Computed values

Bi2NbS3 (space group P-3m1) (at 1 GPa) was studied in DFT-LDA, where its calculated band gap equals 0.00 eV.
Within r2SCANh, GaAl4As5 (space group R3m) is found to have a calculated band gap of 2.19 eV.
Within GW (G0W0 from PBE), 3C-SiC (+3.6% [110] uniaxial strain) is found to have a calculated band gap of 1.84 eV. Experimentally, unstrained SiC (β (cubic, diamond-type), F-43m) has a band gap of 2.2 eV.
Y2NAs (space group P3m1) was studied in DFT (PBE), where its calculated band gap equals 1.18 eV.